Simulation summary

We ran DFT-HSE06 on Y5TiN6 (space group C2/m) and found that its density of states within about 0.4 eV of the Fermi energy is 0.134 states/eV per atom.
When Y3Ta6ON11 (space group Cm) (middle pair) is calculated with DFT-r2SCAN, the density of states within about 0.4 eV of the Fermi energy is 0.186 states/eV per atom.